DFT results

Within HSE, palladium(II) selenide (R-3m) is found to have an electronic density of states near the Fermi level (within about 0.2 eV) of 0.433 states/eV per atom and an average band velocity magnitude at E_F of 7.979 10⁵ m/s.

Within HSE06+BSE, copper(I) cyanide (P6mm) (on the lattice of AuCN) is found to have a median energy of optical excitations of 4.197 eV.